Q: What does r2SCAN+rVV10 give for cubic BaSrZr₂O₆ (100) (Fm-3m)?
A: The surface energy is 1.3 J/m².

Q: What does r2SCAN+rVV10 give for hexagonal BaAgSb (10-12) (P6₃/mmc)?
A: The surface energy is 0.8 J/m².

Q: What does r2SCAN give for hexagonal La₃CuGeS₇ (10-12) (P6₃) (remark: may be polar)?
A: The surface energy is 0.7 J/m².

Task: estimate the r2SCAN+rVV10 result for tetragonal La₂ThSi₂ (001) (P4/mbm).
Answer: surface energy 1.3 J/m²

Task: estimate the r2SCAN result for tetragonal CaCu₂Si₂ (103) (I4/mmm).
Answer: surface energy 1.2 J/m²

Q: What does r2SCAN+rVV10 give for the (110) surface of Ca3Ir4Ge4 (I-43m)?
A: The surface energy is 1.5 J/m².

Q: What does r2SCAN+rVV10 give for monoclinic Ca₃La₈N₉H₂ (40-3) (C2/m)?
A: The surface energy is 0.8 J/m².

Q: What does r2SCAN give for triclinic Be₄P₆N₁₂S (01-1) (P1) (remark: may be polar)?
A: The surface energy is 1.7 J/m².

Task: estimate the PBE result for tetragonal CsNi₂Se₂ (101) (I4/mmm) (remark: perhaps lowered by a distortion).
Answer: surface energy 0.2 J/m²

Q: What does PBE give for cubic NiS (331) (F-43m) (non-spin-polarized)?
A: The surface energy is 0.3 J/m².

Task: estimate the r2SCAN result for triclinic AcThB₂C₂ (12-1) (P-1).
Answer: surface energy 0.9 J/m²

Task: estimate the r2SCAN result for monoclinic LiPa₉ (001) (C2/m).
Answer: surface energy 0.4 J/m²

Q: What does r2SCAN+rVV10 give for rhombohedral HgSnCl₆ (0001) (R-3) (same orientation, cut at a different position) (remark: may be polar)?
A: The surface energy is 0.7 J/m².

Task: estimate the PBE result for the (11-20) surface of hcp Sc (P63/mmc).
Answer: surface energy 1.3 J/m²

Q: What does r2SCAN give for Heusler Ni₂ZrAl (111) (non-spin-polarized)?
A: The surface energy is 2.1 J/m².

Q: What does r2SCAN give for ThCr2Si2-type BaPd₂As₂ (112)?
A: The surface energy is 0.6 J/m².

Task: estimate the r2SCAN+rVV10 result for hexagonal CeAuSb (10-11) (P6₃/mmc).
Answer: surface energy 0.9 J/m²

Task: estimate the r2SCAN result for Cr3Si-type Mo₃Sn (100).
Answer: surface energy 2.1 J/m²

Q: What does PBE give for the (110) surface of Ca3SiO (Pm-3m) (another cut)?
A: The surface energy is 1.3 J/m².

Task: estimate the r2SCAN+rVV10 result for the (110) surface of BaIn2GeTe6 (I422).
Answer: surface energy 0.3 J/m²

Task: estimate the r2SCAN+rVV10 result for cubic LuIrPo (111) (F-43m).
Answer: surface energy 1.4 J/m²

Q: What does r2SCAN give for orthorhombic AgHg (210) (Pmma)?
A: The surface energy is 0.6 J/m².

Q: What does r2SCAN give for the (100) surface of Ba2Pd2In (C2/c)?
A: The surface energy is 0.5 J/m².

Q: What does r2SCAN give for tetragonal Be₂SiO₄ (110) (I-42d)?
A: The surface energy is 1.1 J/m².